Simulation summary

compound & case & functional & remark & XPS chemical shift of Al 2p3/2 from the substrate component [eV] & Al 2p3/2 initial-state shift vs. the substrate line [eV] & relaxation contribution to the Al 2p3/2 chemical shift with respect to the substrate peak [eV] \\
\hline
a-Al$_{2}$O$_{3}$ with F coverage of 7.2 nm⁻² & surface Al atom (bonded to 2 F and O, and to Cl of the adsorbate; 0.2 Å above the adsorbate-free surface's top heavy atom) beside reacted SiHCl3 (split into Cl2HSi (on O) and Cl (on Al)), adsorbed at a surface density of 0.90 × 10¹⁴ per cm² & r²SCAN ΔSCF on r²SCAN+rVV10 geometries & its lab check passed, but had no case like this; one small patch, and a learned potential made the glass; the surface is metastable, as it has a lower form; other products may be lower & -0.34 & -0.82 & 0.48 \\